Crystal; Symmetry; Case; Method; Remark; Result
hexagonal WSi2; P6222; Tl_{Si}, substituted fraction x = 1/18; LDA; doubtful: it includes the strain energy of another functional's geometry; substitution energy E_sub 3.34 eV
In2GaP2As; Cm; V_{In}⁰ (site 1 of 4), 36-atom supercell; r²SCAN; doubtful: the moment doesn't fit the electron count, so bands are partly filled on this k-mesh; "theoretical widest band gap in the vicinity of the Fermi level 0.525 eV; theoretical gap between the highest occupied and lowest unoccupied levels 0.000 eV"
Y4RhNi; C2/c; (001) surface, 5.0 Å film; SOGGA; -; theoretical energy band gap 0.00 eV
Mo2CrIr5; Amm2; -; r²SCAN; -; "a-axis lattice constant 4.348 Å; lattice constant b 5.452 Å; unit-cell parameter c 9.527 Å"
ZrAg5(110) slab; C2/m; slab thickness = 11.0 Å; SCAN+rVV10; doubtful: it includes the strain energy of another functional's geometry; surface formation energy 1.57 J/m²
ordered Mg0.5Hg0.5S(010) slab; Cm; slab thickness = 7.6 Å; HSE; -; IP 6.53 eV
ScAl5N6(10-10) slab; P31m; slab thickness = 9.6 Å; HSE; -; surface formation energy 2.31 J/m²
SrCa2Ga2; P4/mbm; V_{Sr}⁰, 30-atom supercell; r²SCAN; -; "mean outward displacement of first-shell atoms from the defect site 0.075 Å; maximum host-atom displacement 0.235 Å"
monoclinic Sr2SiO4; -; Hf_{Sr} (8-fold site), substituted fraction x = 1/8; GGA-PBEsol; -; net spin magnetic moment per cell 1.917 μ_B
ZnSiO3; Ibam; Cu_{Si}, substituted fraction x = 1/8; HSE; doubtful: it includes the strain energy of another functional's geometry; substitution energy E_sub 11.27 eV
Cu3Au-type Pd3Sn; -; Fe_{Pd}, substituted fraction x = 1/24; rSCAN; doubtful: the moment doesn't fit the electron count, so bands are partly filled on this k-mesh; "net spin magnetic moment per cell 3.11 μ_B; highest spin moment of any atom 3.187 μ_B"
Au3Bi5Sb(10-10) slab; P31m; slab thickness = 11.7 Å; vdW-DF-cx; -; work function Φ 4.03 eV
Hf4AlP; P4/mcc; (101) surface, 8.2 Å film; r²SCAN; -; surface formation energy 2.06 J/m²
Cu2ZnI4(101) slab; I-42m; slab thickness = 21.3 Å; r2SCAN+D3(BJ)-ATM; -; surface formation energy 0.21 J/m²
Pb3Sn2S2Te3(010) slab; Cm; slab thickness = 8.7 Å; HSE; -; theoretical lowest direct bandgap 1.344 eV
AgAu3Hg4S4; P-1; -; r²SCAN; -; formation energy per atom -0.17 eV per atom